crystal; symmetry; system; functional; result
InSiO3; P-31m; on the lattice of InGeO3; r2SCAN meta-GGA; "elastic stiffness c13 38.60 GPa; elastic stiffness c33 134.7 GPa; elastic stiffness c44 44.13 GPa; ν_VRH 0.243; speed of sound (longitudinal, polycrystalline) 6.157 km/s; S-wave velocity of the polycrystalline material 3.588 km/s"
monoclinic Cl8 Cs2 Hg2 Pd1; C2/m; -; DFT (PBEsol); E_form -1.10 eV atom⁻¹
In2Rh; I4/mcm; -; r2SCAN meta-GGA; E_form -0.41 eV atom⁻¹
rhombohedral Cl6 Pt1 Ra1; R-3m; +1.5% equibiaxial strain in (0001), other strain components zero; DFT (PBEsol); "median optical transition energy 5.764 eV; total energy per atom referenced to zero strain 0.977 meV/atom; average of the two in-plane principal stresses (tension taken as positive) 0.545 GPa"